formula; space group; functional; computed minimum direct energy gap [eV]; computed band gap with SOC [eV]
KNbPSe5; C2/m; HSE06; 1.32; 1.29